Computed values

amorphous indium gallium zinc oxide with an atomic ratio of In:Ga:Zn = 2:3:1, O atom (bonded to 3 Ga at 1.86 to 1.93 Å), no defects, quench #4
functional: r²SCAN
remark: such values missed their lab check; a learned potential made the glass
¹⁷O quadrupole coupling constant (C_Q): 5.84 MHz
EFG asymmetry parameter η: 0.21

(2×2)-O_fcc/Ir(111) at θ_O = 0.25, Cl atom (bonded to Nb; Cl-Nb 2.34 Å) of intact adsorbed NbCl5, adsorption density 0.98 nm⁻²
functional: r2SCAN ΔSCF on r2SCAN+rVV10 geometries
remark: not checked against measurements; partly dissociated, with a bond stretched by over 18%; at best metastable, as a reacted form is lower; a bond of the surface opens
ΔE$_B$(Cl 2p3/2) + Φ(adsorbate-free surface), relative to the average over 5 Cl bonded to Nb in gaseous NbCl$_5$: -2.85 eV
initial-state part of the Cl 2p3/2 shift (relative to Cl bonded to Nb in gaseous NbCl5, a mean over 5 such atoms, after adding the adsorbate-free surface's work function): -1.27 eV
final-state (screening) part of the Cl 2p3/2 shift (relative to Cl bonded to Nb in gaseous NbCl5, a mean over 5 such atoms, after adding the adsorbate-free surface's work function): -1.58 eV